[rev-vdW-DF2] WSSe bilayer in the midpoint stacking of AbA BcB and AbA CaC, layers Se-W-S (lower) and S-W-Se (upper) counted from the bottom, vertical pressure P_z = 8 GPa, site labels in bottom-up order, uppercase anions (remark: not checked against measurements; sensitive to the choice of valence shells): ΔE (ΔH under pressure) vs. AbA BcB stacking = 61.43 meV per unit cell, interlayer spacing d (between the facing atomic planes) = 2.617 Å
[rev-vdW-DF2] MoSSe bilayer, AbA AbA stacked, layers Se-Mo-S (lower) and S-Mo-Se (upper) counted from the bottom, vertical pressure P_z = 8 GPa, site labels in bottom-up order, uppercase anions (remark: not checked against measurements; sensitive to the choice of valence shells): ΔE (ΔH under pressure) vs. AbA BcB stacking = 349.65 meV per unit cell, interlayer spacing d (between the facing atomic planes) = 3.092 Å